Calculated properties

With TM, we obtain for AlIn2Ir3 (P4/mmm) (+3.6% biaxial strain in the (001) plane) an atomic volume of 15.9 Å³/atom.